Simulation summary

[r2SCAN+rVV10] O2 on the clean (001) surface of tetragonal β-Mo2N-type W2N, coverage 0.68 per nm², intact (remark: the program warned about an electronic state; the surface is metastable, as it has a lower form; at best metastable, as a reacted form is lower in r2SCAN+rVV10): shortest O_ads–W_surf bond distance = 1.96 Å, largest Δd(O-O) on adsorption = 0.266 Å